- uncovered (0001) face of ruthenium, surface Ru atom (bonded to 9 Ru, and to F of the adsorbate; level with the adsorbate-free surface's top heavy atom; one of 3 alike) beside adsorbed atomic F, coverage = 0.99/nm2: r2SCAN on r2SCAN+rVV10 geometries ground-state Bader charge of Ru 0.12 e, final-state partial charge on Ru from Bader analysis, including the charge of the core hole -0.15 e